indium zinc oxide (amorphous, 5 In per 1 Zn), O atom (bonded to 3 In; to 4 In without the defect; 1.57 Å from the defect) at an O vacancy (charge +2; the missing O was bonded to 3 In and 1 Zn; nearest metals Zn at 1.3 Å, In at 2.3 Å, In at 2.4 Å, In at 2.9 Å and Zn at 3.2 Å) | r²SCAN (remark: such values missed their lab check; a learned potential made the glass; includes a lasting rearrangement of the glass) | electric quadrupole coupling constant C_Q of the O-17 nucleus 4.97 MHz | EFG asymmetry parameter η 0.54
indium gallium oxide (amorphous, 1 In per 5 Ga), O atom (bonded to 1 In and 2 Ga; 2.67 Å from the defect) (the higher in coupling of 2 such) at interstitial H (charge +1; as a hydroxyl; nearest metals Ga at 2.4 Å, Ga at 2.5 Å, In at 2.5 Å, Ga at 2.7 Å and Ga at 3.3 Å) | r²SCAN (remark: such values missed their lab check; a learned potential made the glass) | electric quadrupole coupling constant C_Q of the O-17 nucleus 6.61 MHz | EFG asymmetry parameter η 0.29
a-InGaZnO (In:Ga:Zn = 3:1:2), O atom (bonded to 2 In, 1 Ga and 1 Zn; 3.25 Å from the defect) at interstitial H (charge -1; as a hydroxyl; nearest metals Zn at 2.6 Å, In at 2.8 Å, Ga at 2.8 Å, In at 2.8 Å and Zn at 2.9 Å) | LAK on r2SCAN geometries (remark: such values missed their lab check; a learned potential made the glass; it may ionize in a larger cell; metals trap two of the electrons, and in HSE06 such forms are almost never as stable as charge +1) | electric quadrupole coupling constant C_Q of the O-17 nucleus 1.05 MHz
a-InGaZnO (In:Ga:Zn = 3:2:1), O atom (bonded to 2 In and 1 Ga at 1.80 to 2.26 Å), defect-free, quenched sample 6 | r²SCAN (remark: such values missed their lab check; a learned potential made the glass) | electric quadrupole coupling constant C_Q of the O-17 nucleus 5.33 MHz | EFG asymmetry parameter η 0.58
a-InGaZnO (In:Ga:Zn = 3:1:1), O atom (bonded to 2 In, 1 Ga and 1 Zn; to 2 In and 1 Zn without the defect; 2.47 Å from the defect) at an O vacancy with one H 2.8 Å away (charge -1; as H on metal; the missing O was bonded to 3 In; the metals nearest to the vacant site are In at 1.6 Å, In at 1.8 Å, In at 2.3 Å, In at 3.2 Å and Ga at 3.6 Å) | LAK on r2SCAN geometries (remark: such values missed their lab check; a learned potential made the glass; it may ionize in a larger cell; metals trap two of the electrons, and in HSE06 such forms are almost never as stable as charge +1) | electric quadrupole coupling constant C_Q of the O-17 nucleus -2.58 MHz
a-InGaZnO (In:Ga:Zn = 2:3:1), O atom (bonded to 1 Ga and 3 Zn; 3.09 Å from the defect) at an O vacancy (charge 0; the missing O was bonded to 1 In and 2 Ga; nearest metals In at 1.3 Å, Ga at 1.8 Å, Ga at 2.4 Å, In at 3.3 Å and Zn at 3.5 Å) | LAK on r2SCAN geometries (remark: such values missed their lab check; a learned potential made the glass) | electric quadrupole coupling constant C_Q of the O-17 nucleus 3.11 MHz
a-InGaZnO (In:Ga:Zn = 4:1:1), O atom (neighbours Zn at 1.89 Å (which has 3 O), Ga at 1.94 Å (5 O), Zn at 2.09 Å (4 O), In at 2.17 Å (6 O); 2.84 Å from the defect) at an O vacancy holding one H (charge +1; as H on metal; the missing O was bonded to 3 In and 1 Zn; nearest metals In at 2.2 Å, In at 2.3 Å, Zn at 2.5 Å, In at 2.6 Å and Ga at 3.3 Å) | LAK on r2SCAN geometries (remark: such values missed their lab check; a learned potential made the glass) | electric quadrupole coupling constant C_Q of the O-17 nucleus 3.83 MHz | EFG asymmetry parameter η 0.48
a-InGaZnO (In:Ga:Zn = 1:1:4), O atom (bonded to 1 In, 1 Ga and 1 Zn; 2.72 Å from the defect) at an O vacancy with one H 3.0 Å away (charge -1; as H on metal; the missing O was bonded to 1 In and 2 Zn; the metals nearest to the vacant site are In at 1.5 Å, Zn at 1.7 Å, Zn at 2.6 Å, Ga at 3.1 Å and Zn at 3.1 Å) | LAK on r2SCAN geometries (remark: such values missed their lab check; a learned potential made the glass; metals trap two of the electrons, and in HSE06 such forms are almost never as stable as charge +1; the sign means little, as η is near 1) | electric quadrupole coupling constant C_Q of the O-17 nucleus 4.72 MHz
amorphous Ga2O3, O atom (bonded to 3 Ga; 3.06 Å from the defect) (the higher in coupling of 2 such) at an O vacancy with one H 3.0 Å away (charge -1; as H on metal; the missing O was bonded to 3 Ga; the metals nearest to the vacant site are Ga at 1.5 Å, Ga at 1.8 Å, Ga at 2.3 Å, Ga at 3.2 Å and Ga at 3.5 Å) | LAK on r2SCAN geometries (remark: such values missed their lab check; a learned potential made the glass; metals trap two of the electrons) | electric quadrupole coupling constant C_Q of the O-17 nucleus 4.66 MHz
amorphous Ga-Zn oxide (Ga:Zn = 5:1), O atom (bonded to 3 Ga at 1.91 to 2.05 Å), defect-free, quenched sample 4 | HSE06 on r2SCAN geometries (remark: such values missed their lab check; a learned potential made the glass) | electric quadrupole coupling constant C_Q of the O-17 nucleus 4.59 MHz
amorphous In-Ga-Zn oxide (In:Ga:Zn = 2:1:3), O atom (bonded to 2 In and 2 Zn; 2.57 Å from the defect) at interstitial H (charge -1; as H on metal; nearest metals Zn at 1.7 Å, Zn at 1.7 Å, Zn at 2.5 Å, Zn at 2.7 Å and In at 3.0 Å) | r²SCAN (remark: such values missed their lab check; a learned potential made the glass; usually not the lowest form at this charge; includes a lasting rearrangement of the glass) | electric quadrupole coupling constant C_Q of the O-17 nucleus 2.92 MHz | EFG asymmetry parameter η 0.65
amorphous In-Zn oxide (In:Zn = 1:2), O atom (bonded to 1 In and 3 Zn; 3.19 Å from the defect) at an O vacancy holding one H (charge -1; as H on metal; the missing O was bonded to 4 Zn; nearest metals Zn at 1.7 Å, Zn at 1.7 Å, Zn at 1.9 Å, Zn at 2.3 Å and Zn at 3.2 Å) | LAK on r2SCAN geometries (remark: such values missed their lab check; a learned potential made the glass; it may ionize in a larger cell; metals trap two of the electrons, and in HSE06 such forms are almost never as stable as charge +1) | electric quadrupole coupling constant C_Q of the O-17 nucleus -1.78 MHz
gallium zinc oxide (amorphous, 1 Ga per 1 Zn), O atom (bonded to 2 Ga and 1 Zn; 2.92 Å from the defect) at interstitial H (charge -1; as H on metal; nearest metals Ga at 1.6 Å, Zn at 2.1 Å, Ga at 2.9 Å, Zn at 3.0 Å and Zn at 3.3 Å) | r²SCAN (remark: such values missed their lab check; a learned potential made the glass; usually not the lowest form at this charge; the sign means little, as η is near 1) | electric quadrupole coupling constant C_Q of the O-17 nucleus -4.94 MHz | EFG asymmetry parameter η 0.94
a-InGaZnO (In:Ga:Zn = 1:1:2), O atom (bonded to 4 In; 3.96 Å from the defect) at an O vacancy (charge +2; the missing O was bonded to 2 In and 2 Zn; nearest metals Zn at 1.8 Å, In at 2.3 Å, In at 2.3 Å, Zn at 2.8 Å and Ga at 3.3 Å) | LAK on r2SCAN geometries (remark: such values missed their lab check; a learned potential made the glass) | electric quadrupole coupling constant C_Q of the O-17 nucleus 0.93 MHz
amorphous In-Ga-Zn oxide (In:Ga:Zn = 1:4:1), O atom (bonded to 1 In and 2 Ga at 1.84 to 2.11 Å), defect-free, quenched sample 4 | r²SCAN (remark: such values missed their lab check; a learned potential made the glass) | electric quadrupole coupling constant C_Q of the O-17 nucleus 6.21 MHz | EFG asymmetry parameter η 0.07
amorphous In-Zn oxide (In:Zn = 2:1), O atom (bonded to 4 In and 1 Zn; to 3 In and 1 Zn without the defect; 3.01 Å from the defect) at an O vacancy holding one H (charge +1; as H on metal; the missing O was bonded to 2 In and 1 Zn; nearest metals Zn at 1.8 Å, In at 2.1 Å, In at 2.6 Å, In at 3.7 Å and Zn at 3.8 Å) | HSE06 on r2SCAN geometries (remark: such values missed their lab check; a learned potential made the glass; includes a lasting rearrangement of the glass; the sign means little, as η is near 1) | electric quadrupole coupling constant C_Q of the O-17 nucleus 1.40 MHz
a-InGaZnO (In:Ga:Zn = 2:1:2), O atom (bonded to 2 In, 1 Ga and 1 Zn; 3.43 Å from the defect) at interstitial H (charge +1; as a hydroxyl; nearest metals Ga at 2.5 Å, Ga at 2.5 Å, Zn at 2.6 Å, In at 2.7 Å and In at 2.7 Å) | LAK on r2SCAN geometries (remark: such values missed their lab check; a learned potential made the glass; includes a lasting rearrangement of the glass) | electric quadrupole coupling constant C_Q of the O-17 nucleus -1.73 MHz
a-InGaZnO (In:Ga:Zn = 1:2:1), O atom (bonded to 2 In and 1 Ga; 2.99 Å from the defect) at an O vacancy holding one H (charge +1; as H on metal; the missing O was bonded to 1 In and 2 Ga; nearest metals Ga at 1.6 Å, Ga at 2.8 Å, In at 2.8 Å, In at 2.9 Å and Zn at 3.2 Å) | r²SCAN (remark: such values missed their lab check; a learned potential made the glass) | electric quadrupole coupling constant C_Q of the O-17 nucleus 3.41 MHz | EFG asymmetry parameter η 0.14
a-InGaZnO (In:Ga:Zn = 1:3:6), O atom (bonded to 1 Ga and 3 Zn; 3.42 Å from the defect) at interstitial H (charge +1; as a hydroxyl; nearest metals Zn at 2.4 Å, Zn at 2.4 Å, Zn at 2.5 Å, Ga at 2.6 Å and Zn at 2.6 Å) | HSE06 on r2SCAN geometries (remark: such values missed their lab check; a learned potential made the glass; the sign means little, as η is near 1) | electric quadrupole coupling constant C_Q of the O-17 nucleus 2.52 MHz
a-InGaZnO (In:Ga:Zn = 4:2:3), O atom (bonded to 1 In, 1 Ga and 1 Zn; to 1 In, 1 Ga and 2 Zn without the defect; 3.20 Å from the defect) at an O vacancy with one H 3.7 Å away (charge -1; as H on metal; the missing O was bonded to 1 In, 1 Ga and 2 Zn; the metals nearest to the vacant site are Zn at 1.6 Å, In at 2.0 Å, In at 2.2 Å, Zn at 2.3 Å and Ga at 3.0 Å) | r²SCAN (remark: such values missed their lab check; a learned potential made the glass; it may ionize in a larger cell; metals trap two of the electrons, and in HSE06 such forms are almost never as stable as charge +1) | electric quadrupole coupling constant C_Q of the O-17 nucleus 3.29 MHz | EFG asymmetry parameter η 0.57
a-InGaZnO (In:Ga:Zn = 5:1:3), O atom (bonded to 2 In and 1 Zn; to 3 In and 1 Zn without the defect; 3.88 Å from the defect) at interstitial H (charge +1; as a hydroxyl; nearest metals Zn at 2.4 Å, Ga at 2.4 Å, In at 2.4 Å, In at 2.5 Å and Zn at 2.6 Å) | r²SCAN (remark: such values missed their lab check; a learned potential made the glass) | electric quadrupole coupling constant C_Q of the O-17 nucleus 3.91 MHz | EFG asymmetry parameter η 0.59
gallium zinc oxide (amorphous, 2 Ga per 1 Zn), O atom (bonded to 3 Ga at 1.82 to 1.91 Å), defect-free, quenched sample 7 | HSE06 on r2SCAN geometries (remark: such values missed their lab check; a learned potential made the glass) | electric quadrupole coupling constant C_Q of the O-17 nucleus 6.23 MHz
indium gallium oxide (amorphous, 2 In per 1 Ga), O atom (bonded to 2 In and 2 Ga; 3.94 Å from the defect) at interstitial H (charge +1; as a hydroxyl; nearest metals In at 2.3 Å, Ga at 2.4 Å, Ga at 2.7 Å, In at 3.0 Å and In at 3.2 Å) | LAK on r2SCAN geometries (remark: such values missed their lab check; a learned potential made the glass) | electric quadrupole coupling constant C_Q of the O-17 nucleus 4.38 MHz
indium zinc oxide (amorphous, 1 In per 3 Zn), O atom (bonded to 1 In and 3 Zn; 3.09 Å from the defect) at an O vacancy with one H 4.1 Å away (charge -1; as H on metal; the missing O was bonded to 1 In and 3 Zn; the metals nearest to the vacant site are In at 1.4 Å, Zn at 1.8 Å, Zn at 2.1 Å, Zn at 2.7 Å and Zn at 3.3 Å) | r²SCAN (remark: such values missed their lab check; a learned potential made the glass; it may ionize in a larger cell; metals trap two of the electrons, and in HSE06 such forms are almost never as stable as charge +1) | electric quadrupole coupling constant C_Q of the O-17 nucleus -2.64 MHz | EFG asymmetry parameter η 0.28